Simulation summary

orthorhombic strontium selenogallate (Cccm, #66); r²SCAN+rVV10; net magnetic moment: 0.0 μB/atom
orpiment (As2S3) (P21/c); optB86b-vdW; net magnetic moment: 0.0 μB/atom